First-principles data

When the indium gallium phosphide In3GaP4 (space group Amm2, orthorhombic) (C2 site ordering) is calculated with LAK (remark: doubtful: it includes the strain energy of another functional's geometry), the relative energy E_rel (reference: Amm2 ordering) is -0.654 meV per atom.
When PbSi3C4 (space group P-43m) is calculated with PBE+D3(BJ) (remark: doubtful: it includes the strain energy of another functional's geometry), the relative energy E_rel (reference: Amm2 ordering) is -36.06 meV per atom.
When the hafnium zirconium nitride Hf3ZrN2 (space group Imma, orthorhombic) is calculated with r²SCAN (remark: doubtful: it includes the strain energy of another functional's geometry), the relative energy E_rel (reference: Amm2 ordering) is 2.146 meV per atom.